Simulation summary

- PbFe5(HSO4)7(SO4)5 (P1, no. 1): r2SCAN+U+rVV10 volume 12.2 Å³/atom
- Er5Rh2B8 (Cmmm, no. 65), non-spin-polarized: DFT-r2SCAN volume 13.2 Å³/atom
- GaWO4F (C2/c, no. 15): DFT-r2SCAN volume 14.0 Å³/atom
- LiRh4InGa4 (P4/m, no. 83): r2SCAN+rVV10 volume 14.5 Å³/atom